C4H6N4O4 (R-3), at 2 GPa by rVV10 => lowest q = 0 optical phonon frequency ν_opt (minus sign if imaginary) 52.55 1/cm
Co2NiAl4 (R-3m) by DFT (PBEsol) => lowest q = 0 optical phonon frequency ν_opt (minus sign if imaginary) 147.9 1/cm
Ge2NbSi4V2 (Fmm2) by DFT (PBEsol) => lowest q = 0 optical phonon frequency ν_opt (minus sign if imaginary) 119.8 1/cm
P2Se3 (P-3m1) by rev-vdW-DF2 => lowest q = 0 optical phonon frequency ν_opt (minus sign if imaginary) 49.68 1/cm
Cd2HgSeTe3Zn (Pmm2) by DFT (r2SCAN) => lowest q = 0 optical phonon frequency ν_opt (minus sign if imaginary) 19.49 1/cm
Cd5Sn3 (P4/mmm) by hybrid DFT (HSE06) (remark: doubtful: it relaxed to a cell whose proportions differ from the given one's by over 8%) => lowest q = 0 optical phonon frequency ν_opt (minus sign if imaginary) -26.37 1/cm
CdCo2La2Zn (P-3m1) by MACE-MPA-0 (machine-learned potential) => lowest q = 0 optical phonon frequency ν_opt (minus sign if imaginary) 26.17 1/cm
CO2 (Pbcn), at 4 GPa by DFT-LDA => lowest q = 0 optical phonon frequency ν_opt (minus sign if imaginary) -72.46 1/cm
GaY3Zn2 (P-3m1) by hybrid DFT (HSE06) => lowest q = 0 optical phonon frequency ν_opt (minus sign if imaginary) 88.76 1/cm
CoNi2 (P-3m1) by DFT (PBEsol) => lowest q = 0 optical phonon frequency ν_opt (minus sign if imaginary) 125.1 1/cm
Ti2ZrCo3 (P4/mmm) by DFT (r2SCAN) => lowest q = 0 optical phonon frequency ν_opt (minus sign if imaginary) 90.14 1/cm
NbNi (Pmma) by DFT (PBEsol) => lowest q = 0 optical phonon frequency ν_opt (minus sign if imaginary) 34.36 1/cm
AgY (Cmcm) by hybrid DFT (HSE06) => lowest q = 0 optical phonon frequency ν_opt (minus sign if imaginary) 88.55 1/cm
CoSn8 (P-62m) by DFT (PBEsol) => lowest q = 0 optical phonon frequency ν_opt (minus sign if imaginary) 44.68 1/cm
FeIr3Nb2 (Cmmm) by PET-OMat-S (machine-learned potential) => lowest q = 0 optical phonon frequency ν_opt (minus sign if imaginary) 72.62 1/cm
AsMgNi (F-43m) by DFT (r2SCAN) => lowest q = 0 optical phonon frequency ν_opt (minus sign if imaginary) 170.4 1/cm
Ag8In3Sn (R3m) by DFT (PBEsol) => lowest q = 0 optical phonon frequency ν_opt (minus sign if imaginary) -49.77 1/cm
Zr2Pd2InAs (I-42d) by PET-OMAD-S (machine-learned potential) => lowest q = 0 optical phonon frequency ν_opt (minus sign if imaginary) 90.20 1/cm
Al6Cu3Ir (P3m1) by PET-OMat-S (machine-learned potential) => lowest q = 0 optical phonon frequency ν_opt (minus sign if imaginary) 75.91 1/cm
Ag3Ni5 (Cmmm) by DFT (PBEsol) => lowest q = 0 optical phonon frequency ν_opt (minus sign if imaginary) 79.59 1/cm
CrPd12 (Im-3) by PET-OMat-S (machine-learned potential) (remark: not the ground state) => lowest q = 0 optical phonon frequency ν_opt (minus sign if imaginary) 79.77 1/cm
InGaBi2 (Pmm2) by DFT (PBEsol) => lowest q = 0 optical phonon frequency ν_opt (minus sign if imaginary) 16.49 1/cm
C3H6N8O (P21/c), at 2 GPa by PET-OMat-S+D3(BJ) (machine-learned potential) => lowest q = 0 optical phonon frequency ν_opt (minus sign if imaginary) 42.61 1/cm
Ag3Cu4In3Sn2 (R3m) by PET-OMat-S (machine-learned potential) => lowest q = 0 optical phonon frequency ν_opt (minus sign if imaginary) 23.95 1/cm